Crystal	Space group	Case	Theory	Remark	Result
Ta2BeCo3	R-3m	-	r2SCAN	-	density of states within about 0.2 eV of the Fermi level 0.845 states/eV per atom
TaPd6In	P4/mmm	-	LDA	-	density of states within about 0.2 eV of the Fermi level 0.129 states/eV per atom
CePdP	P63/mmc	-	PBEsol+SOC	-	density of states within about 0.2 eV of the Fermi level 2.724 states/eV per atom; largest spin moment on one atom 0.686 μB; largest orbital moment on one atom, in size 0.499 μB
SrAgIn2	R3m	-	r2SCAN+SOC	-	density of states within about 0.2 eV of the Fermi level 0.370 states/eV per atom; mean Fermi velocity 7.551 10⁵ m/s
Cr4Ru	I4/m	-2% isotropic strain within the (001) plane	WC	-	density of states within about 0.2 eV of the Fermi level 1.142 states/eV per atom
MoMn2O6	P-31m	-	PBEsol+U	-	density of states within about 0.2 eV of the Fermi level 0.165 states/eV per atom; spin polarisation near the Fermi level 100 %; largest spin moment on one atom 3.411 μB
Y2ScNiCu2Al3	Amm2	-	PBEsol	-	density of states within about 0.2 eV of the Fermi level 0.795 states/eV per atom
BaPtAl6	P4/mmm	-	SOGGA	-	density of states within about 0.2 eV of the Fermi level 0.302 states/eV per atom
Ra2LaMoO6	Fm-3m	-	HSE06	-	density of states within about 0.2 eV of the Fermi level 0.324 states/eV per atom
Y2RhAgAl4	Amm2	-	HSE06	-	density of states within about 0.2 eV of the Fermi level 0.354 states/eV per atom
CuPt4	I4/m	(001)-plane biaxial strain: +1.6%, cell clamped out of plane	PBEsol	-	density of states within about 0.2 eV of the Fermi level 1.301 states/eV per atom; energy relative to the unstrained cell 12.15 meV/atom; mean in-plane stress, positive in tension 7.979 GPa
SiB	R3m	on the lattice of AlB	LDA	-	density of states within about 0.2 eV of the Fermi level 0.260 states/eV per atom; mean Fermi velocity 12.53 10⁵ m/s
Zr3TiO	Pm-3m	-	HSEsol+SOC	-	density of states within about 0.2 eV of the Fermi level 0.645 states/eV per atom; shear modulus (Hill average) 90.22 GPa; Young's modulus (Hill average) 225.4 GPa; elastic constant C11 259.4 GPa; elastic constant C12 94.93 GPa; elastic constant C44 95.99 GPa
SnGe2C	R3m	under 4 GPa	vdW-DF-cx	-	density of states within about 0.2 eV of the Fermi level 0.090 states/eV per atom
YV2Sn2	I4/mmm	-	r2SCAN	-	density of states within about 0.2 eV of the Fermi level 0.430 states/eV per atom
CaMgZn2Ga	I-4m2	-	PBEsol	-	density of states within about 0.2 eV of the Fermi level 0.475 states/eV per atom
Nb2Mo	Cmcm	-	r2SCAN	-	density of states within about 0.2 eV of the Fermi level 0.811 states/eV per atom
Ca2Mg3La	P4/mmm	-	SCAN+rVV10	-	density of states within about 0.2 eV of the Fermi level 0.948 states/eV per atom
W2Si	I4/mcm	-	PBEsol	-	density of states within about 0.2 eV of the Fermi level 0.591 states/eV per atom; Drude plasma energy (mean over directions) 5.487 eV; Drude plasma energy (in the basal plane) 4.728 eV; Drude plasma energy (along c) 6.754 eV; resistivity times mean free path, ρλ (mean over directions) 9.497 10⁻¹⁶ Ω m²; resistivity times mean free path, ρλ (in the basal plane) 12.70 10⁻¹⁶ Ω m²
KBaTi2O6	Fm-3m	-	r2SCAN	doubtful	density of states within about 0.2 eV of the Fermi level 0.301 states/eV per atom
Zr2Ru3GeSi3	Amm2	-	HSE12	-	density of states within about 0.2 eV of the Fermi level 0.277 states/eV per atom
MnPtNi4	Cmmm	-0.75% uniaxial strain along [100]	r2SCAN	-	density of states within about 0.2 eV of the Fermi level 0.716 states/eV per atom; spin polarisation near the Fermi level -49.73 %; largest spin moment on one atom 3.789 μB; energy relative to the unstrained cell 0.345 meV/atom; uniaxial stress, positive in tension -1.216 GPa
CrMo3Ru2	R-3m	-2.4% isotropic strain within the (11-20) plane	r2SCAN+SOC	-	density of states within about 0.2 eV of the Fermi level 0.631 states/eV per atom; energy relative to the unstrained cell 25.31 meV/atom; mean in-plane stress, positive in tension -11.71 GPa
YLuHgO2	I4mm	with the lattice vectors of YLuAgO2	rev-vdW-DF2	-	density of states within about 0.2 eV of the Fermi level 0.233 states/eV per atom
HfNbC2	P-6m2	-	r2SCAN	-	density of states within about 0.2 eV of the Fermi level 0.262 states/eV per atom; mean Fermi velocity 6.401 10⁵ m/s; Drude plasma energy (mean over directions) 4.645 eV; Drude plasma energy (in the basal plane) 3.426 eV; Drude plasma energy (along c) 6.423 eV; resistivity times mean free path, ρλ (mean over directions) 15.55 10⁻¹⁶ Ω m²
TiNb2CN2	I4/mmm	-	GAM	-	density of states within about 0.2 eV of the Fermi level 0.323 states/eV per atom
YScAg4	C2/m	+1.5% biaxial strain in the (010) plane	HSE06	-	density of states within about 0.2 eV of the Fermi level 0.353 states/eV per atom; energy relative to the unstrained cell 2.751 meV/atom; mean in-plane stress, positive in tension 1.448 GPa
YPb2	Cmcm	+1.5% biaxial strain in the (100) plane, other dimensions held	LDA	-	density of states within about 0.2 eV of the Fermi level 0.503 states/eV per atom
inverse Heusler Fe2CoSi	-	+1.5% isotropic strain within the (001) plane	r2SCAN	-	density of states within about 0.2 eV of the Fermi level 0.534 states/eV per atom; mean Fermi velocity 3.982 10⁵ m/s; spin polarisation near the Fermi level -15.87 %; largest spin moment on one atom 2.836 μB; energy relative to the unstrained cell 3.327 meV/atom; mean in-plane stress, positive in tension 3.438 GPa
SrMgAg2In2	P-3m1	-	LDA (VWN)	-	density of states within about 0.2 eV of the Fermi level 0.429 states/eV per atom
Ta2NbTiN4	Pmm2	-	HSE06	-	density of states within about 0.2 eV of the Fermi level 0.366 states/eV per atom
BaCaCu2P2	P-3m1	-	AM05	-	density of states within about 0.2 eV of the Fermi level 0.191 states/eV per atom